DFT results

Formula; Space group; System; Theory; Remark; Result
PbGeSi14C4; P1; -; r²SCAN+rVV10; -; density of states within about 0.4 eV of the Fermi level 0.048 states/eV per atom
Sn2BiTaO6; R3; Ga atom occupying a Sn lattice site (Ga_Sn) (site 2 of 2), 1 out of 8; r²SCAN+rVV10; -; substitution energy 0.57 eV
W2Mo3Se10; -; Ta atom occupying a Mo lattice site (Ta_Mo) (site 3 of 3) in a sheet, Ta doping level: 16.7%; r2SCAN meta-GGA; -; "height between the outermost atoms 3.356 Å; mean distance from the doped site to its 6 nearest neighbours 2.570 Å; change in area per atom 0.901 %"
KSrSb; P6_3/mmc; (11-20) surface, 11.5 Å slab; HSE06 hybrid DFT; -; ionization potential 2.99 eV
Au5Ag6Sn; Immm; -; r2SCAN meta-GGA; -; formation energy -0.06 eV/atom
Sr3Au4Cu2; C2/m; neutral Cu vacancy (V_Cu), 27-atom cell, chemical potentials of the pure elements; HSE06 hybrid DFT; doubtful: it includes the strain energy of another functional's geometry; formation energy 0.13 eV
Zr4CN3; P-1; B atom occupying a C lattice site (B_C), 1 out of 4; r2SCAN meta-GGA; -; "lattice constant a 3.278 Å; lattice constant b 7.316 Å; lattice constant c 8.655 Å; mean distance from the doped site to its 6 nearest neighbours 2.327 Å; change in volume per atom 0.745 %"
CeSb; Fm-3m; (001) surface, 15.7 Å film; PBEsol+SOC; doubtful; work function 3.61 eV